First-principles data

Q: What does r2SCAN give for MnRh2Pt8 (space group C2/m)?
A: The density of states at the Fermi energy including spin-orbit interaction is 1.29 per eV per atom and the E_coh with spin-orbit coupling is 5.17 eV/atom.

Task: estimate the r2SCAN+U result for Ba4TiRe2O12 (space group R-3m).
Answer: density of states at the Fermi energy including spin-orbit interaction 0.31 per eV per atom